{"compound": "trigonal RaMgSbH", "space_group": "P3m1", "method": "PBEsol", "bulk modulus [GPa]": 35}
{"compound": "orthorhombic strontium stannate", "space_group": "Imma", "method": "r2SCAN", "lowest optical phonon at the zone centre (negative if imaginary) [cm⁻¹]": 72.39, "mean electronic relative permittivity": 3.967, "long-wavelength refractive index (mean over directions)": 1.992}
{"compound": "Nb3FeRh2", "space_group": "P4/mmm", "method": "PBEsol", "density [g/cm³]": 10.09, "mean distance to the nearest neighbour [Å]": 2.690, "lattice constant a [Å]": 2.851, "lattice constant c [Å]": 10.94, "mean distance from the Nb site to its first shell of neighbours [Å]": 2.842}
{"compound": "WMoRu5Ir", "space_group": "Amm2", "method": "r2SCAN", "electron-phonon coupling constant λ": 0.463, "electrons' mean free path at 300 K [nm]": 6.360}
{"compound": "orthorhombic CaYAgSe₃", "space_group": "Cmcm", "system": "on the lattice of SrYAgSe3", "method": "HISS+SOC", "computed band gap [eV]": 2.45}
{"compound": "trigonal LaPtBiO₆", "space_group": "P312", "method": "OFR2", "remark": "doubtful", "hole mass (harmonic mean over directions) [m_e]": 2.003}
{"compound": "CsCaP", "space_group": "P4/nmm", "system": "at 8 GPa", "method": "PBEsol", "remark": "doubtful", "static dielectric constant": 10.6}
{"compound": "orthorhombic Hf₂V₂C₃N", "space_group": "Pmmm", "method": "PET-OMat-S (machine-learned potential)", "remark": "without LO-TO splitting", "highest zone-center phonon [cm⁻¹]": 788}